formula	case	theory	remark	¹⁷O quadrupolar coupling constant C_Q [MHz]
reduced-density amorphous InGaZnO$_{4}$ (ρ = 4.75 g cm⁻³)	O atom (bonded to 2 In and 2 Zn; 3.58 Å from the defect) at interstitial H (charge -1; as a hydroxyl; nearest metals Zn at 2.5 Å, In at 2.6 Å, Zn at 2.6 Å, In at 3.0 Å and Zn at 3.0 Å)	HSE06 on r²SCAN geometries	such values missed their lab check; a learned potential made the glass; it may ionize in a larger cell; metals trap two of the electrons, and in HSE06 such forms are almost never as stable as charge +1	3.23